According to a mean-field microkinetic model on rev-vdW-DF2 (worse than guessing on published processes), thermal ALD of Ni2Al3 on Al-terminated Ni2Al3(10-11) from Ni(iPr-amd)2, then Al(CH3)2Cl, then H2 (doses: 10 Pa for 2 s then 100 Pa for 10 s then 100 Pa for 10 s, with 5 s purges, iPr-amd: N,N'-diisopropylacetamidinate) (remark: this model missed its lab check; the precursor already loosens a ligand as it lands; the model has no sink for the precursor's carbon, so any that stays limits growth; saturation is unsure, as dense layers rebuild the surface; no growth of Ni2Al3, with solid C favoured; that may be false, as this functional puts deposition too far uphill) has a net Al growth per cycle (200 °C) of 0.00 atoms/nm², a net Ni growth per cycle (200 °C) of 0.00 atoms/nm², a net Al growth per cycle (300 °C) of 0.00 atoms/nm² and a net Ni growth per cycle (300 °C) of 0.00 atoms/nm².
At the level of a mean-field microkinetic model on r2SCAN+rVV10//rev-vdW-DF2 (worse than guessing on published processes), NiAl growth on the Al-terminated NiAl(100) surface by thermal ALD with sequential pulses of the TMEDA adduct of NiCl₂ and then Al(C₂H₅)₃ (doses: 10 Pa for 2 s then 100 Pa for 10 s, with 5 s purges, tmeda: tetramethylethylenediamine) (remark: this model missed its lab check; growth from the precursor alone may be false; the precursor already loosens a ligand as it lands; the model has no sink for the precursor's carbon, so any that stays limits growth; the precursor may be bound too weakly, as this method favours another spin; the cycles deposit an excess of the co-reactant's metal, off the film's composition, with solid C favoured; the amount may depend on the film's assumed reach; the co-reactant alone keeps depositing its own metal) shows a net Al growth per cycle (400 °C) of 77000 atoms/nm² and a net Ni growth per cycle (400 °C) of 17 atoms/nm².
At the level of a mean-field microkinetic model on r2SCAN+rVV10//rev-vdW-DF2 (worse than guessing on published processes), two-step thermal ALD of RuAl by exposure of Al/Ru-terminated RuAl(110) to the [Ru(acac)3] precursor and then the Al(C₂H₅)₃ co-reactant (doses: 10 Pa for 2 s then 100 Pa for 10 s, with 5 s purges, acac: acetylacetonate) (remark: this model missed its lab check; the precursor already loosens a ligand as it lands; the model has no sink for the precursor's carbon, so any that stays limits growth; the slab's lower magnetic state isn't used; no growth of RuAl, with solid C favoured; that may be false, as this functional puts deposition too far uphill; not yet steady) shows a net Al growth per cycle (400 °C) of 0.33 atoms/nm² and a net Ru growth per cycle (400 °C) of 0.00 atoms/nm².